According to DFT (r2SCAN), the (010) surface of C54 TiGe2 (Fddd) (6.4 Å film) has a work function Φ of 4.7 eV.